Computed values

VFe4Pd (F-43m); WC (remark: doubtful); net magnetic moment: 1.07 μB per atom